Computed values

At the r²SCAN level, Mg4Nb2Pd3Au3 [I4/mmm] (remark: doubtful: the cell and its end members may not have kept one structure) shows an energy of mixing from Mg2NbPd3 and Mg2NbAu3 in the P4/mmm structure of 3.977 meV/atom.